amorphous Al2O3 surface bearing 7.2 OH groups per nm², reaction [C2H5O]* + Mo(CO)6 → [C2H5O]Mo(CO)5* + CO at a full inhibitor layer of ethanol (bound by EtOH + OH* → C2H5O* + H2O; 5.4 per nm²), less one molecule per cell,, surface cell area 1.11 nm²
functional: ωB97M-V//r2SCAN+rVV10
remark: not checked against measurements; one patch of a glass that a learned potential made; the slab has a lower form
apparent activation energy relative to the separated reactants: 0.87 eV
E_TS − E_IS, with the adsorbed state as initial state (IS): 1.68 eV
reaction energy from the separated reactants to the adsorbed products: 0.31 eV
reaction energy including product desorption, relative to the separated reactants: 0.32 eV

methylated amorphous SiO2 with 2.8 × 10¹⁴ Si-CH3/cm² and 1.4 × 10¹⁴ OH/cm² (SiOCH model), reaction O-H* + RuCpEt(CO)2 → O-Ru(C5H5)(CO)2* + C2H6 (RuCpEt(CO)2 = dicarbonyl(cyclopentadienyl)(ethyl)ruthenium) at a full inhibitor layer of bis(dimethylamino)dimethylsilane (bound by SiMe2(NMe2)2 + H* → SiC4H12N* + C2H7N; 0.7 per nm²), surface cell area 1.45 nm²
functional: optB88-vdW//r2SCAN+rVV10
remark: not checked against measurements; an unconfirmed saddle; one patch of a glass that a learned potential made; the slab may have a lower form
apparent activation energy relative to the separated reactants: 1.31 eV
E_TS − E_IS, with the adsorbed state as initial state (IS): 2.19 eV
change in transition-state energy on inhibition, inhibited minus uninhibited, most favourable site on each surface: 0.74 eV

a-Si3N4 with 4.3 NH2/nm² and 4.3 NH/nm², reaction N-H* + Mo(NMe2)4 → N-Mo(NMe2)3* + HNMe2 (Mo(NMe2)4 = tetrakis(dimethylamido)molybdenum) at a full inhibitor layer of acetylacetone (enol) (bound by Hacac + NH2* → C5H7O2* + NH3; 3.4 per nm²), less one molecule per cell,, surface cell area 1.16 nm²
functional: optB88-vdW//r2SCAN+rVV10
remark: not checked against measurements; its edge-sharing tetrahedra may be unusually reactive; one patch of a glass that a learned potential made; the slab has a lower form
apparent activation energy relative to the separated reactants: 2.45 eV
E_TS − E_IS, with the adsorbed state as initial state (IS): 3.70 eV
change in transition-state energy on inhibition, inhibited minus uninhibited, most favourable site on each surface: 2.72 eV
reaction energy including product desorption, relative to the separated reactants: 0.79 eV

bare (111) face of copper, reaction HfCp(NMe2)3 → C11H22HfN3* + H* (by C-H scission; HfCp(NMe2)3 = (cyclopentadienyl)tris(dimethylamido)hafnium) at a full inhibitor layer of aniline (bound by aniline → C6H6N* + ½ H2; 5.4 per nm²), surface cell area 1.48 nm²
functional: optB88-vdW//r2SCAN+rVV10
remark: not checked against measurements; a surface atom is drawn up, over an unknown barrier; from a constrained structure, not a true saddle
apparent activation energy relative to the separated reactants: 2.26 eV
E_TS − E_IS, with the adsorbed state as initial state (IS): 3.06 eV
change in transition-state energy on inhibition, inhibited minus uninhibited, most favourable site on each surface: 2.80 eV

bare W(110), reaction Ru(EtCp)(dmpd) → C14H19Ru* + H* (by C-H scission; Ru(EtCp)(dmpd) = (2,4-dimethylpentadienyl)(ethylcyclopentadienyl)ruthenium), 1.13 nm² cell
functional: RPBE//r2SCAN+rVV10
remark: r2SCAN+rVV10 missed its lab check on barriers; from a constrained structure, not a true saddle
apparent activation energy relative to the separated reactants: 0.87 eV

bare (0001) face of ruthenium, reaction [C2H5S]* + HfCp(NMe2)3 → NMe2* + [C2H5S]Hf(C5H5)(NMe2)2 (HfCp(NMe2)3 = (cyclopentadienyl)tris(dimethylamido)hafnium) at a full inhibitor layer of ethanethiol (bound by EtSH → C2H5S* + ½ H2; 6.3 per nm²), less one molecule per cell,, surface cell area 1.57 nm²
functional: optB88-vdW//r2SCAN+rVV10
remark: not checked against measurements; from a constrained structure, not a true saddle
apparent activation energy relative to the separated reactants: 3.79 eV
E_TS − E_IS, with the adsorbed state as initial state (IS): 4.64 eV